First-principles data

compound; space group; functional; result
silver antimony selenide; Pnma; r²SCAN+D4; "shear modulus 8 GPa; Young's modulus 23 GPa"
Mg₂TiGeO₆; R3; HSE06; calculated band gap 5.1 eV